HSE06 ΔSCF on r2SCAN+rVV10 geometries gives a surface Zr atom (bonded to 6 O, and to N of the adsorbate; 1.5 Å below the adsorbate-free surface's top heavy atom; one of 2 alike) beside the adsorbed product of the step O-H* + Hf(NEtMe)4 → O-Hf(NEtMe)3* + HNEtMe on (-111)-oriented monoclinic ZrO2 after surface hydroxylation (4.5 × 10¹⁴ OH/cm² in bridging sites) (coverage 0.75 × 10¹⁴ cm⁻²) (remark: its lab check passed, but had no case like this; its calibration, in a metal, may not carry over; the product may have lower forms; less sure for a transition metal in a compound) a BE(Zr 3d5/2) relative to E_vac of the surface prior to adsorption (single-line experimental calibration) of 186.12 eV.